Computed values

According to PET-MAD-S 1.6 (machine-learned potential), tetragonal PbGe3Te8 in No. 89 has a Γ-point frequency of the computational cell's topmost phonon branch of 169.7 cm⁻¹.
According to DFT-HSE06, tetragonal BaAg2O2 in No. 141 has a Γ-point frequency of the computational cell's topmost phonon branch of 518.1 cm⁻¹.
At the PET-OMAD-S+D3(BJ) (machine-learned potential) level, rhombohedral scandium chloride in No. 148 shows a Γ-point frequency of the computational cell's topmost phonon branch of 357.0 cm⁻¹.
At the PET-OMAD-S (machine-learned potential) level, cubic tungsten triselenide in No. 221 shows a Γ-point frequency of the computational cell's topmost phonon branch of 324.6 cm⁻¹.
According to r2SCAN+D3(BJ), monoclinic InAlTeS2 in No. 8 has a Γ-point frequency of the computational cell's topmost phonon branch of 471.6 cm⁻¹.
According to AM05, cubic Ba2TiSnO6 in No. 225 has a Γ-point frequency of the computational cell's topmost phonon branch of 750.4 cm⁻¹.
At the EAM (force field) level, cubic Ti3Pd in No. 223 shows a Γ-point frequency of the computational cell's topmost phonon branch of 400.4 cm⁻¹.
According to PET-OMAD-S (machine-learned potential), PtZn2Au in P4/mmm has a Γ-point frequency of the computational cell's topmost phonon branch of 200.2 cm⁻¹ and a PtAu3–PtZn3 mixing energy (P4/mmm endmembers as reference) of -237.7 meV atom⁻¹.
At the DFT-r2SCAN level, triclinic Sn3GeS8 in No. 1 shows a Γ-point frequency of the computational cell's topmost phonon branch of 411.3 cm⁻¹ and a SnS2–GeS2 mixing energy (P21 endmembers as reference) of -8.076 meV atom⁻¹.
At the SevenNet-0 (machine-learned potential) level, monoclinic Mg2NbPb in No. 12 shows a Γ-point frequency of the computational cell's topmost phonon branch of 258.0 cm⁻¹.
According to DFT-r2SCAN, AlSb in F-43m has a Γ-point frequency of the computational cell's topmost phonon branch of 314.1 cm⁻¹.
According to DFT-r2SCAN, YTaO4 in I41/amd has a Γ-point frequency of the computational cell's topmost phonon branch of 933.4 cm⁻¹.
According to PET-MAD-S 1.6 (machine-learned potential), trigonal Pb3STe2 in No. 164 has a Γ-point frequency of the computational cell's topmost phonon branch of 180.6 cm⁻¹.
At the PBEsol+D3(BJ) level, cubic MgK2ZnH6 in No. 225 shows a Γ-point frequency of the computational cell's topmost phonon branch of 1454 cm⁻¹.
According to DFT-r2SCAN, tetragonal SrCaO2 in No. 123 has a Γ-point frequency of the computational cell's topmost phonon branch of 386.4 cm⁻¹ and a SrO–CaO mixing energy (Fm-3m endmembers as reference) of 54.25 meV atom⁻¹.
According to DFT-r2SCAN, orthorhombic RbKSrCaSb2 in No. 25 has a Γ-point frequency of the computational cell's topmost phonon branch of 193.1 cm⁻¹ and a RbKCa2Sb2–RbKSr2Sb2 mixing energy (P4mm endmembers as reference) of 10.68 meV atom⁻¹.
At the DFT-r2SCAN level, β-SrCN2 in R-3m shows a Γ-point frequency of the computational cell's topmost phonon branch of 2071 cm⁻¹.
At the DFT-PBEsol level, triclinic CuAgGeS2Te in No. 1 shows a Γ-point frequency of the computational cell's topmost phonon branch of 375.4 cm⁻¹ and an Ag2GeS2Te–Cu2GeS2Te mixing energy (Imm2 endmembers as reference) of -1.700 meV atom⁻¹.
At the DFT-PBEsol level, stannite silver zinc tin sulfide shows a Γ-point frequency of the computational cell's topmost phonon branch of 335.1 cm⁻¹.
According to PBEsol+D4, tetragonal MgCdS2 in No. 115 has a Γ-point frequency of the computational cell's topmost phonon branch of 350.5 cm⁻¹ and a MgS–CdS mixing energy (F-43m endmembers as reference) of 0.722 meV atom⁻¹.
According to MACE-MPA-0 (machine-learned potential), MgLu3O in R-3m (on the lattice of MgGd3O) has a Γ-point frequency of the computational cell's topmost phonon branch of 230.2 cm⁻¹.
According to MACE-MPA-0 (machine-learned potential), tetragonal Ti4NiAg in No. 123 has a Γ-point frequency of the computational cell's topmost phonon branch of 295.8 cm⁻¹.
According to DFT-r2SCAN, GeSnSe2 in C2/m (remark: doubtful: differences from other cells or methods may come from unequal k-meshes, smearings or other settings) has a Γ-point frequency of the computational cell's topmost phonon branch of 151.9 cm⁻¹.
According to DFT-HSE06, Li2BaCaSb2 in P-3m1 has a Γ-point frequency of the computational cell's topmost phonon branch of 378.4 cm⁻¹.
According to DFT-PBEsol, tetragonal MgZn3Te4 in No. 111 (fixed MnZn3Te4 cell) has a Γ-point frequency of the computational cell's topmost phonon branch of 288.2 cm⁻¹.
According to MACE-MPA-0 (machine-learned potential), rock-salt GaP in Fm-3m has a Γ-point frequency of the computational cell's topmost phonon branch of 240.7 cm⁻¹.
According to PET-OMAD-S+D3(BJ) (machine-learned potential), orthorhombic silver selenide in No. 19 (remark: doubtful: it relaxed to a cell whose proportions differ from the given one's by over 8%) has a Γ-point frequency of the computational cell's topmost phonon branch of 205.5 cm⁻¹.
At the DFT-HSE06 level, rhombohedral Mo2WB6 in No. 166 (remark: doubtful: the cells may differ in a second way, such as a distortion that only some of them made, so their differences needn't come from the stated change) shows a Γ-point frequency of the computational cell's topmost phonon branch of 903.2 cm⁻¹.
According to DFT-r2SCAN, orthorhombic Mg2NiN2 in No. 69 has a Γ-point frequency of the computational cell's topmost phonon branch of 787.6 cm⁻¹ and a maximum local spin moment of 1.175 μ_B.
According to DFT-r2SCAN, rhombohedral RaPH in No. 160 (remark: doubtful: two programs disagree under PBEsol) has a Γ-point frequency of the computational cell's topmost phonon branch of 2221 cm⁻¹.
At the PET-OMat-S (machine-learned potential) level, monoclinic Al3GaN3As in No. 8 shows a Γ-point frequency of the computational cell's topmost phonon branch of 612.2 cm⁻¹ and a Ga4N3As–Al4N3As mixing energy (Cm endmembers as reference) of -28.38 meV atom⁻¹.
According to DFT-r2SCAN, monoclinic CdHg3Te2Se2 in No. 5 has a Γ-point frequency of the computational cell's topmost phonon branch of 176.1 cm⁻¹ and a CdHg3Se4–CdHg3Te4 mixing energy (I-42m endmembers as reference) of 5.884 meV atom⁻¹.